Computed values

lithium azide [No. 166] (+3.38% [0001]/[1-100] shear strain) was studied in HSEsol, where its calculated band gap equals 4.65 eV. Cu4ZrS4 [No. 121] was studied in SevenNet-0 (machine-learned potential), where its shear modulus (Hill average) equals 25.70 GPa, its Young's modulus (Hill average) equals 69.45 GPa, its elastic constant C11 equals 117.5 GPa, its elastic constant C12 equals 61.50 GPa, its elastic constant C13 equals 64.03 GPa and its elastic constant C33 equals 91.35 GPa. Within DFT (r2SCAN), BaPt2P [No. 141] ((110) in-plane biaxial strain of +3%) is found to have a volume of 26.6 Å³ per atom. Within DFT (r2SCAN), Lu2Cu2SrPbS6 [No. 38] (uniaxial ε_[100] = +1.5%, ε⊥ = 0) is found to have an energy relative to the unstrained cell of 1.722 meV/atom and a uniaxial stress, positive in tension of 1.709 GPa.